Calculated properties

| crystal | system | method | remark | IR intensity gain per cell, expressed as a single line of equal peak height [km/mol] |
|---|---|---|---|---|
| hydroxylated α-cristobalite SiO$_2$(101) (single silanols, 4.9 OH/nm²) | gain peak (mostly the antisymmetric deformation of CH3 bonded to C) in the infrared difference spectrum (after less before, reacting groups only, field normal to the surface, 20 cm-1 line width) of the step O-H* + Hf(OiPr)4 → O-Hf(OiPr)3* + iPrOH, 1.6 nm² cell | r²SCAN+rVV10 | not checked against measurements; the product may have lower forms | 11 |
| bare Mo(110) surface | gain peak (mostly the symmetric C-H stretch of CH3 bonded to N) in the infrared difference spectrum (after less before, reacting groups only, field normal to the surface, 20 cm-1 line width) of the step NMe2* → MeN=CH2* + H* (earlier: NMe2 is adsorbed alone), 1.1 nm² cell | r²SCAN+rVV10 | not checked against measurements; the product may have lower forms | 1.8 |
| β-Si3N4(0001) with 6.0 NH2 and 6.0 NH per nm² | gain peak (mostly the N-H stretch of hydrogen-bonded NH bonded to Mo and Si) in the infrared difference spectrum (after less before, reacting groups only, field normal to the surface, 20 cm-1 line width) of the step N-H* + Mo(NtBu)2(NMe2)2 → N-Mo(NtBu)2(NMe2)* + HNMe2, 1.5 nm² cell | r²SCAN+rVV10 | not checked against measurements; the product may have lower forms | 63 |
| H/Si(110) (H-capped everywhere but the reacting site) | gain peak (mostly the antisymmetric B-H stretch of BH2 bonded to two Ge) in the infrared difference spectrum (after less before, reacting groups only, field normal to the surface, 20 cm-1 line width) of the step B2H6(g) → BH3* + BH3(g) (at two bonded surface atoms (bare Ge and bare Ge)), 1.3 nm² cell | r²SCAN+rVV10 | not checked against measurements; the product may have lower forms | 1.4 |